First-principles data

At the PET-OMat-S (machine-learned potential) level, Mn2Fe3Ni3 (R-3m) shows a bulk modulus of 116 GPa.
According to GGA-PBEsol, ZrTiGeSi3 (C2) (+2.4% uniaxial strain along [001]) has a calculated band gap of 0.0 eV.
At the WC level, Hf5Zn (P4/mmm) shows a density of states within about 0.2 eV of the Fermi level of 1.163 states/eV per atom.
At the HSE level, BaZrTi2O7 (C2) shows a volume of 15 Å³ per atom.